First-principles data

Crystal  Symmetry  System  Theory  Remark  Result
hydroxylated α-Al2O3(0001), with 15.3 bridging OH per nm²  -  surface O atom (bonded to 2 Al, and to Mo of the adsorbate; level with the adsorbate-free surface's top heavy atom) beside the adsorbed product of the step O-H* + MoOCl4 → O-MoOCl3* + HCl, coverage 0.73 per nm²  PBEsol ΔSCF on r²SCAN+rVV10 geometries  its lab check passed, but had no case like this; the product may have lower forms  O 1s XPS binding energy referred to the vacuum level of the surface before adsorption and calibrated to a single measured peak 534.79 eV; O 1s chemical shift referenced to the substrate's own O 1s line 0.45 eV
polar o-HfO2 with 3.12% of the cations replaced by Mg and 1.56% of the O sites left vacant as compensation  -  single-domain (001) epitaxial film at -3% in-plane biaxial strain, single Hf31MgO63 SQS, 1 ∥ long axis, 3 ∥ polarization defined relative to the fluorite phase  LDA  not checked against measurements  piezoelectric charge constant d33,f of a clamped film, perpendicular to the film plane -0.94 pm/V
BaRu2P2  I4/mmm  -  r²SCAN  -  lattice parameter a 4.034 angstrom; lattice parameter c 12.248 angstrom
the reaction Ni(cyclo[CCHCHCHCH])(Cp)* → Ni(Cp)* + cyclo[CCHCHCHCH]* on Al/Ni-terminated NiAl(110)  -  -  rev-vdW-DF2  this method puts whole depositions too far uphill  reaction energy with each species adsorbed separately -0.10 eV
the gas-phase reaction Co(CO)2(NO)(py) → Co(CO)2(NO) + pyridine  -  py: pyridine  PBE0-D3(BJ)  this method missed its lab check  bond dissociation enthalpy at 298 K 109.1 kJ mol⁻¹; entropy of reaction at 298 K and 1 bar 170 J/(mol K)
methyl-functionalized amorphous SiO2 (model of SiOCH) with 2.8 Si-CH3/nm² and 1.4 OH/nm²  -  reaction O-H* + AlEt3 → O-AlEt2* + C2H6 (AlEt3 = triethylaluminium), in-plane cell area 1.45 nm², pressure of the gas 10 Pa  transition-state theory on rev-vdW-DF2//r²SCAN+rVV10  not checked against measurements; one patch of a glass that a learned potential made; the slab may have a lower form  Arrhenius activation energy for desorption of the gaseous product at 250 °C 0.30 eV; log10 k_des (k_des in s⁻¹) for the gaseous product at 250 °C 12.0
gas-phase protolysis TiCpCl3 + CH3OH → Ti(CH3O)CpCl2 + HCl  -  -  ωB97X-D3(BJ)  -  ΔS_rxn at 298 K and 1 bar -24.7 J/(mol K); reaction zero-point energy change ΔE_ZPE -10.3 kJ mol⁻¹
acid dissociation C6H10N3O2⁺ ⇌ C6H9N3O2 + H⁺ in water  -  ligand, in any protonation state: L-histidinate  PBE0-D3(BJ)/SMD//B3LYP-D4 with no outer waters and a literature proton hydration energy  the same calculation in ωB97M-V/SMD missed its lab check; the method's mean absolute error on like measurements is 3.8 log units  ionisation constant pKa at 25 °C 6.8
nitrided Ge(001)/GeO2 stack  -  mean line of the regular Ge atoms inside the Ge in a stack  r²SCAN ΔSCF on HSE06 geometries  one small model of the interface  difference of the Ge 2p binding energy from that of gaseous GeH4 (the solid's counted from the valence band maximum of Ge, and the gas's from the vacuum level) -7.46 eV
pristine TiN(100)  -  full inhibitor layer of acetic acid (bound by AcOH → C2H3O2* + ½ H2), inhibitor coverage 5.6 nm⁻² (molecules), 1.78 nm² cell  r²SCAN+rVV10  -  mean oxygen-titanium bond length to the surface 2.05 angstrom; average total Bader charge of the largest chemisorbed fragment of a molecule -0.69 e; supercell dipole moment change from the uninhibited surface, positive when the positive end points to the vacuum -0.08 e Å
adsorbate-free monoclinic HfO2(-111) surface  -  ordered monolayer of the thiol C2H6S (R-SH → RS* + H*, R = ethyl, H* on a surface anion), surface density 4.58 molecules per nm², 2 in each cell  BEEF-vdW on rev-vdW-DF2 geometries  this kind of calculation missed its lab check; such changes were mostly too negative; protons moved, so the layer isn't quite the equation's product  surface-dipole contribution to the work function change on coating (vacuum-level step, no band bending) -0.88 eV
[MoOF5(OH)]²⁻ in aqueous solution  -  spin singlet, pentagonal-bipyramidal coordination  B3LYP-D4/C-PCM with no outer waters  -  O–H bond length for the most positively charged H 0.971 angstrom; zero-point vibrational energy 70.9 kJ mol⁻¹; Mo coordination number 7